DFT results

The reaction O-H* + O-B(OiPr)2* → (O)2B(OiPr)* + iPrOH (later ligand exchange; following O-H* + B(OiPr)3 → O-B(OiPr)2* + iPrOH; the grafted B is bonded to one O of the surface) on a-SiO2 at a surface coverage of 4.1 OH/nm² (cell area 1.45 nm²) was studied in HSE06-D3(BJ)//r2SCAN+rVV10 with a ωB97M-V cluster correction (remark: r2SCAN+rVV10 missed its lab check on barriers; one patch of a glass that a learned potential made), where its barrier height ΔE‡ equals 1.09 eV, its reverse barrier from the adsorbed products equals 0.46 eV and its overall barrier Eb (biggest climb from any state to a downstream state, up to and including desorption) equals 1.09 eV.

The reaction O-H* + Si2Cl6 → O-Si(SiCl3)Cl2* + HCl (first ligand exchange; SiCl3 = trichlorosilyl) on hydroxylated α-Al2O3(0001) slab carrying 5.1 terminal OH and 5.1 bridging OH groups per square nanometre (cell area 1.37 nm²) was studied in r2SCAN+rVV10 (remark: this method missed its lab check on barriers; a higher saddle may lie on the way), where its E_act (adsorbed reactants → TS) equals 0.18 eV, its ΔE‡ relative to separated reactants equals -0.41 eV, its reverse barrier from the adsorbed products equals 0.70 eV and its overall barrier Eb (biggest climb from any state to a downstream state, up to and including desorption) equals 0.30 eV.

Within RPBE//r2SCAN+rVV10, the reaction N-H* + Al(OiPr)3 → N-Al(OiPr)2* + iPrOH (first ligand exchange) on NH2/NH-terminated β-Si3N4(0001) (6.0 and 6.0 nm⁻², respectively) (cell area 1.50 nm²) (remark: r2SCAN+rVV10 missed its lab check on barriers) is found to have an E_act (adsorbed reactants → TS) of 1.17 eV, a ΔE‡ relative to separated reactants of 0.61 eV and a reverse barrier from the adsorbed products of 0.35 eV.

Within RPBE//r2SCAN+rVV10, the etch step (*Ge)GeHF2 → *GeF + GeHF(g) (GeHF leaving) on Ge(111), with one H on each top Ge atom (1.25 nm² cell) (remark: r2SCAN+rVV10 missed its lab check on barriers; the saddle covers only part of the step) is found to have a forward barrier height ΔE‡ of 1.33 eV and a max(E_later − E_earlier) over all pairs of states on the reaction pathway, desorption included of 1.33 eV.